HSE06 on r2SCAN geometries predicts that an O atom (bonded to 3 In and 1 Zn; 3.03 Å from the defect) at an O vacancy holding one H (charge -1; as H on metal; the missing O was bonded to 3 In and 1 Zn; nearest metals In at 1.7 Å, In at 2.3 Å, In at 2.5 Å, In at 2.5 Å and Zn at 3.5 Å) in amorphous indium zinc oxide with an atomic In:Zn ratio of 1:1 (remark: such values missed their lab check; a learned potential made the glass; it may ionize in a larger cell; metals trap two of the electrons, and in HSE06 such forms are almost never as stable as charge +1) has a quadrupole coupling C_Q of ¹⁷O of 4.33 MHz. ωB97M-V without VV10//ωB97X-D3(BJ) gives gaseous RuF2(OH) (name: difluoro(hydroxo)ruthenium) a dipole moment of 1.23 D. LAK on r2SCAN geometries gives an O atom (bonded to 2 In and 2 Ga; 3.10 Å from the defect) at an O vacancy (charge 0; the missing O was bonded to 1 Ga and 3 Zn; nearest metals Zn at 1.7 Å, Zn at 1.8 Å, Ga at 1.8 Å, Zn at 2.6 Å and In at 3.4 Å) in InGaZnO4 in the amorphous state (remark: such values missed their lab check; a learned potential made the glass) a quadrupole coupling C_Q of ¹⁷O of -3.14 MHz. LAK on r2SCAN geometries gives a Zn atom (neighbours O at 1.88, 1.93, 1.98 and 2.07 Å; nearest metal Zn at 2.74 Å; 4.34 Å from the defect) at interstitial H (charge 0; as H on metal; nearest metals Zn at 1.7 Å, Zn at 2.0 Å, Zn at 2.5 Å, In at 2.6 Å and Zn at 3.0 Å) in amorphous mixed oxide of indium, gallium and zinc in the atomic proportions 5:1:6 (remark: a learned potential made the glass; the structure isn't a minimum in HSE06; the isotropic part lacks core polarization; this form is never the stable one in HSE06) an isotropic ⁶⁷Zn hyperfine coupling of -10.6 MHz, a principal ⁶⁷Zn hyperfine value (smallest in size) of -4.9 MHz, a principal ⁶⁷Zn hyperfine value (middle in size) of -12.1 MHz and a principal ⁶⁷Zn hyperfine value (largest in size) of -14.8 MHz.